Q: What does r2SCAN give for intermetallic Pd6AuIn (space group #12)?
A: The absorption cross section per particle volume (C_abs/V) for a small sphere immersed in water, 400 to 700 nm is 19 μm²/μm³ and the absorption cross section per particle volume (C_abs/V) for a small sphere immersed in water, 700 to 1350 nm is 4.4 μm²/μm³.

Q: What does r2SCAN give for intermetallic CaMg2Cu2Sn2 (space group #166)?
A: The number of 3d electrons per copper atom in filled states is 9.8, the centre of gravity of the occupied Cu 3d states with respect to the Fermi energy is -3.24 eV, the number of 5s electrons per tin atom in filled states is 1.6, the centre of gravity of the occupied Sn 5s states with respect to the Fermi energy is -7.84 eV, the number of 5p electrons per tin atom in filled states is 4.1 and the centre of gravity of the occupied Sn 5p states with respect to the Fermi energy is -2.68 eV.

Q: What does r2SCAN+rVV10 give for C6H5N3O4 (space group P-1)?
A: The energy separation between the two highest valence bands is 0.07 eV.

Task: estimate the r2SCAN result for the magnesium scandium sulfide MgSc5S6 (space group #12).
Answer: main component Vzz of the EFG tensor at Mg -0.18 ×10²¹ V/m², quadrupole asymmetry parameter for magnesium 0.11, magnitude of CQ(Mg) 0.854 MHz and highest pure quadrupole resonance frequency of magnesium 0.256 MHz

Q: What does r2SCAN give for intermetallic Mn3Ni12Zn (space group #123)?
A: The Mn 3d partial density of states at the Fermi level per eV per Mn atom is 0.19, the Ni 3d partial density of states at the Fermi level per eV per Ni atom is 0.47 and the Zn 3d partial density of states at the Fermi level per eV per Zn atom is 0.022.

Task: estimate the r2SCAN result for intermetallic La3Pd4Ag2 (space group #12).
Answer: average La Bader charge 1.48 e, average Pd Bader charge -0.88 e and average Ag Bader charge -0.45 e

Q: What does r2SCAN give for intermetallic VFe2Ni9 (space group #123)?
A: The d ln M/d ln V is 0.52 and the bulk modulus under hydrostatic loading is 221 GPa.

Q: What does r2SCAN give for intermetallic Ti8PdCu3 (space group #123)?
A: The volume per atom is 15 Å^3/atom.